First-principles data

[r2SCAN+rVV10] Ta (110)/MgF2 (101) (rutile structure) (remark: this method failed a lab check: a work of adhesion's change between two substrates): work of separation = 0.800 J/m2, work of adhesion (limited to the metal's work of cohesion) = 0.804 J/m2, Young–Dupré contact angle = 136 degrees